First-principles data

We ran PBEsol, quasi-harmonic to first order on hexagonal Ti2Sn in P6_3/mmc, no. 194 and found that its average linear thermal expansion coefficient at room temperature (PBEsol) is 10.9 ppm/°C, its average linear thermal expansion coefficient from 300 to 1000 K calculated with PBEsol is 11.8 ppm/°C, its GGA-PBEsol mean Grüneisen coefficient at room temperature is 1.81 and its PBEsol temperature derivative of pressure at constant volume at room temperature is 4.01 MPa/K. We ran PBEsol, quasi-harmonic to first order on ErPO4 in Cmcm and found that its average linear thermal expansion coefficient at room temperature (PBEsol) is 7.4 ppm/°C, its average linear thermal expansion coefficient from 300 to 1000 K calculated with PBEsol is 8.6 ppm/°C, its GGA-PBEsol mean Grüneisen coefficient at room temperature is 1.16, its PBEsol linear CTE along a at room temperature is 7.9 ppm/°C, its b-axis coefficient of thermal expansion αb at room temperature calculated with PBEsol is 12.7 ppm/°C and its αc (300 K, PBEsol) is 1.7 ppm/°C. In the lab, ErPO4 (zircon, I41/amd) shows a linear thermal expansion coefficient of 6 10⁻⁶/K (293 to 1273 K, dilatometer). We ran PBEsol, quasi-harmonic to first order on Ta2MoB2 in P4/mbm and found that its average linear thermal expansion coefficient at room temperature (PBEsol) is 4.8 ppm/°C, its average linear thermal expansion coefficient from 300 to 1000 K calculated with PBEsol is 5.7 ppm/°C and its GGA-PBEsol mean Grüneisen coefficient at room temperature is 1.54. We ran PBEsol, quasi-harmonic to first order on rhombohedral CeCo12B6 in R-3m, no. 166 and found that its average linear thermal expansion coefficient at room temperature (PBEsol) is 6.9 ppm/°C, its average linear thermal expansion coefficient from 300 to 1000 K calculated with PBEsol is 8.1 ppm/°C, its GGA-PBEsol mean Grüneisen coefficient at room temperature is 1.35 and its PBEsol temperature derivative of pressure at constant volume at room temperature is 4.78 MPa/K. We ran PBEsol, quasi-harmonic to first order on TmHg3 in P63/mmc and found that its average linear thermal expansion coefficient at room temperature (PBEsol) is 21.3 ppm/°C, its GGA-PBEsol mean Grüneisen coefficient at room temperature is 2.60 and its PBEsol temperature derivative of pressure at constant volume at room temperature is 4.91 MPa/K. When beta-PrIr2Si2 is calculated with PBEsol, quasi-harmonic to first order, the average linear thermal expansion coefficient at room temperature (PBEsol) is 6.9 ppm/°C, the average linear thermal expansion coefficient from 300 to 1000 K calculated with PBEsol is 7.5 ppm/°C and the GGA-PBEsol mean Grüneisen coefficient at room temperature is 1.70. When tetragonal BeSi2As2 in I-4m2, no. 119 is calculated with PBEsol, quasi-harmonic to first order, the average linear thermal expansion coefficient at room temperature (PBEsol) is 3.9 ppm/°C, the average linear thermal expansion coefficient from 300 to 1000 K calculated with PBEsol is 5.2 ppm/°C and the GGA-PBEsol mean Grüneisen coefficient at room temperature is 0.56. When AlB2-type ZrB2 is calculated with PBEsol, quasi-harmonic to first order, the average linear thermal expansion coefficient at room temperature (PBEsol) is 4.9 ppm/°C, the average linear thermal expansion coefficient from 300 to 1000 K calculated with PBEsol is 6.6 ppm/°C and the GGA-PBEsol mean Grüneisen coefficient at room temperature is 1.35. In the lab, it shows a linear thermal expansion coefficient of 6.8 10⁻⁶/K (hexagonal, 298 to 1273 K). We ran PBEsol, quasi-harmonic to first order on CaB2C4 in Amm2 and found that its average linear thermal expansion coefficient at room temperature (PBEsol) is 4.4 ppm/°C, its average linear thermal expansion coefficient from 300 to 1000 K calculated with PBEsol is 6.0 ppm/°C, its GGA-PBEsol mean Grüneisen coefficient at room temperature is 0.84 and its PBEsol temperature derivative of pressure at constant volume at room temperature is 1.46 MPa/K. When hexagonal SrAlSi in P-6m2, no. 187 is calculated with PBEsol, quasi-harmonic to first order, the average linear thermal expansion coefficient at room temperature (PBEsol) is 14.0 ppm/°C, the average linear thermal expansion coefficient from 300 to 1000 K calculated with PBEsol is 14.9 ppm/°C, the GGA-PBEsol mean Grüneisen coefficient at room temperature is 1.35 and the PBEsol temperature derivative of pressure at constant volume at room temperature is 2.13 MPa/K. When tetragonal ZrNbSi in I4/mmm, no. 139 is calculated with PBEsol, quasi-harmonic to first order, the average linear thermal expansion coefficient at room temperature (PBEsol) is 6.2 ppm/°C, the average linear thermal expansion coefficient from 300 to 1000 K calculated with PBEsol is 6.9 ppm/°C, the GGA-PBEsol mean Grüneisen coefficient at room temperature is 1.40 and the PBEsol temperature derivative of pressure at constant volume at room temperature is 2.97 MPa/K. When zinc-blende BeSe is calculated with PBEsol, quasi-harmonic to first order, the average linear thermal expansion coefficient at room temperature (PBEsol) is 7.2 ppm/°C, the average linear thermal expansion coefficient from 300 to 1000 K calculated with PBEsol is 9.1 ppm/°C and the GGA-PBEsol mean Grüneisen coefficient at room temperature is 0.87. We ran PBEsol, quasi-harmonic to first order on monoclinic TbScW2C3 in Cm, no. 8 and found that its average linear thermal expansion coefficient at room temperature (PBEsol) is 5.1 ppm/°C, its average linear thermal expansion coefficient from 300 to 1000 K calculated with PBEsol is 6.1 ppm/°C, its GGA-PBEsol mean Grüneisen coefficient at room temperature is 1.13 and its PBEsol temperature derivative of pressure at constant volume at room temperature is 2.65 MPa/K. We ran PBEsol, quasi-harmonic to first order on tetragonal ThTcPO in P4/nmm, no. 129 and found that its average linear thermal expansion coefficient at room temperature (PBEsol) is 7.0 ppm/°C, its average linear thermal expansion coefficient from 300 to 1000 K calculated with PBEsol is 7.6 ppm/°C and its GGA-PBEsol mean Grüneisen coefficient at room temperature is 1.51. When orthorhombic Tb2HgTl3 in Cmmm, no. 65 is calculated with PBEsol, quasi-harmonic to first order, the average linear thermal expansion coefficient at room temperature (PBEsol) is 19.0 ppm/°C, the GGA-PBEsol mean Grüneisen coefficient at room temperature is 2.07 and the PBEsol temperature derivative of pressure at constant volume at room temperature is 3.40 MPa/K. When YThCTe in R3m is calculated with PBEsol, quasi-harmonic to first order, the average linear thermal expansion coefficient at room temperature (PBEsol) is 8.9 ppm/°C, the average linear thermal expansion coefficient from 300 to 1000 K calculated with PBEsol is 9.5 ppm/°C and the GGA-PBEsol mean Grüneisen coefficient at room temperature is 1.54. We ran PBEsol, quasi-harmonic to first order on tetragonal LiSrBi in P4/nmm, no. 129 and found that its average linear thermal expansion coefficient at room temperature (PBEsol) is 20.1 ppm/°C and its GGA-PBEsol mean Grüneisen coefficient at room temperature is 1.36. We ran PBEsol, quasi-harmonic to first order on Sm2TlGe2 in P4/mbm and found that its average linear thermal expansion coefficient at room temperature (PBEsol) is 14.1 ppm/°C, its average linear thermal expansion coefficient from 300 to 1000 K calculated with PBEsol is 14.5 ppm/°C, its GGA-PBEsol mean Grüneisen coefficient at room temperature is 1.75 and its PBEsol temperature derivative of pressure at constant volume at room temperature is 2.99 MPa/K. We ran PBEsol, quasi-harmonic to first order on hexagonal Zr5Pb3Sb in P6_3/mcm, no. 193 and found that its average linear thermal expansion coefficient at room temperature (PBEsol) is 10.0 ppm/°C, its average linear thermal expansion coefficient from 300 to 1000 K calculated with PBEsol is 10.4 ppm/°C, its GGA-PBEsol mean Grüneisen coefficient at room temperature is 1.79 and its PBEsol temperature derivative of pressure at constant volume at room temperature is 3.22 MPa/K. We ran PBEsol, quasi-harmonic to first order on Zr3Nb2Ge3B in P63/mcm and found that its average linear thermal expansion coefficient at room temperature (PBEsol) is 6.9 ppm/°C, its average linear thermal expansion coefficient from 300 to 1000 K calculated with PBEsol is 7.5 ppm/°C, its GGA-PBEsol mean Grüneisen coefficient at room temperature is 1.53 and its PBEsol temperature derivative of pressure at constant volume at room temperature is 3.47 MPa/K. When cubic LuYCo4 in F-43m, no. 216 is calculated with PBEsol, quasi-harmonic to first order, the average linear thermal expansion coefficient at room temperature (PBEsol) is 11.6 ppm/°C, the average linear thermal expansion coefficient from 300 to 1000 K calculated with PBEsol is 11.8 ppm/°C, the GGA-PBEsol mean Grüneisen coefficient at room temperature is 1.59 and the PBEsol temperature derivative of pressure at constant volume at room temperature is 4.51 MPa/K. We ran PBEsol, quasi-harmonic to first order on monoclinic Tb2W2C3 in C2/m, no. 12 and found that its average linear thermal expansion coefficient at room temperature (PBEsol) is 5.4 ppm/°C, its average linear thermal expansion coefficient from 300 to 1000 K calculated with PBEsol is 6.3 ppm/°C, its GGA-PBEsol mean Grüneisen coefficient at room temperature is 1.25 and its PBEsol temperature derivative of pressure at constant volume at room temperature is 2.81 MPa/K. We ran PBEsol, quasi-harmonic to first order on MgIn in P4/mmm and found that its average linear thermal expansion coefficient at room temperature (PBEsol) is 26.2 ppm/°C and its GGA-PBEsol mean Grüneisen coefficient at room temperature is 1.93. When ZrAs in Fm-3m is calculated with PBEsol, quasi-harmonic to first order, the average linear thermal expansion coefficient at room temperature (PBEsol) is 10.3 ppm/°C, the average linear thermal expansion coefficient from 300 to 1000 K calculated with PBEsol is 10.8 ppm/°C and the GGA-PBEsol mean Grüneisen coefficient at room temperature is 1.95. When NbP2 in C2/m is calculated with PBEsol, quasi-harmonic to first order, the average linear thermal expansion coefficient at room temperature (PBEsol) is 5.2 ppm/°C, the average linear thermal expansion coefficient from 300 to 1000 K calculated with PBEsol is 5.9 ppm/°C and the GGA-PBEsol mean Grüneisen coefficient at room temperature is 1.12. We ran PBEsol, quasi-harmonic to first order on hexagonal ZrMoP in P-62m, no. 189 and found that its average linear thermal expansion coefficient at room temperature (PBEsol) is 6.5 ppm/°C, its average linear thermal expansion coefficient from 300 to 1000 K calculated with PBEsol is 7.1 ppm/°C and its GGA-PBEsol mean Grüneisen coefficient at room temperature is 1.72. When tetragonal BaCu6P2 in P4/mmm, no. 123 is calculated with PBEsol, quasi-harmonic to first order, the average linear thermal expansion coefficient at room temperature (PBEsol) is 16.5 ppm/°C, the average linear thermal expansion coefficient from 300 to 1000 K calculated with PBEsol is 17.2 ppm/°C, the GGA-PBEsol mean Grüneisen coefficient at room temperature is 1.65 and the PBEsol temperature derivative of pressure at constant volume at room temperature is 4.14 MPa/K. When hexagonal Zr5Ir3N in P6_3/mcm, no. 193 is calculated with PBEsol, quasi-harmonic to first order, the average linear thermal expansion coefficient at room temperature (PBEsol) is 8.8 ppm/°C, the average linear thermal expansion coefficient from 300 to 1000 K calculated with PBEsol is 9.4 ppm/°C, the GGA-PBEsol mean Grüneisen coefficient at room temperature is 2.20 and the PBEsol temperature derivative of pressure at constant volume at room temperature is 5.13 MPa/K. We ran PBEsol, quasi-harmonic to first order on tetragonal GaGe3Si6 in I-4m2, no. 119 and found that its average linear thermal expansion coefficient at room temperature (PBEsol) is 3.2 ppm/°C, its average linear thermal expansion coefficient from 300 to 1000 K calculated with PBEsol is 4.0 ppm/°C and its GGA-PBEsol mean Grüneisen coefficient at room temperature is 0.44. We ran PBEsol, quasi-harmonic to first order on orthorhombic Mo4Ni3Al5B4 in Pmmm, no. 47 and found that its average linear thermal expansion coefficient at room temperature (PBEsol) is 8.9 ppm/°C, its average linear thermal expansion coefficient from 300 to 1000 K calculated with PBEsol is 10.1 ppm/°C, its GGA-PBEsol mean Grüneisen coefficient at room temperature is 1.85 and its PBEsol temperature derivative of pressure at constant volume at room temperature is 5.49 MPa/K. When orthorhombic BaNb2O6 in Pbam, no. 55 is calculated with PBEsol, quasi-harmonic to first order, the average linear thermal expansion coefficient at room temperature (PBEsol) is 8.0 ppm/°C, the average linear thermal expansion coefficient from 300 to 1000 K calculated with PBEsol is 9.0 ppm/°C, the GGA-PBEsol mean Grüneisen coefficient at room temperature is 1.14 and the PBEsol temperature derivative of pressure at constant volume at room temperature is 2.68 MPa/K. When cubic LiZr2S4 in Fd-3m, no. 227 is calculated with PBEsol, quasi-harmonic to first order, the average linear thermal expansion coefficient at room temperature (PBEsol) is 8.0 ppm/°C, the average linear thermal expansion coefficient from 300 to 1000 K calculated with PBEsol is 9.3 ppm/°C, the GGA-PBEsol mean Grüneisen coefficient at room temperature is 0.80 and the PBEsol temperature derivative of pressure at constant volume at room temperature is 1.45 MPa/K.